DFT results

C13H11Br2N2Sb [Cm], at 8 GPa by DD-RSH-CAM -> calculated Eg (direct) 3.616 eV
C22H32S4 [P-1, No. 2] by DD-PBE0 -> calculated Eg (direct) 4.123 eV
LiNbO3-type MgTiO3 [R3c], +1% biaxial strain in the (0001) plane by DD-RSH-CAM -> calculated Eg (direct) 6.824 eV; vs experiment: unstrained MgTiO3 (R-3): band gap = 3.7 eV (298 K)
Cd6S5Te [R3, No. 146], at 4.5 GPa by HSE06 -> calculated Eg (direct) 2.084 eV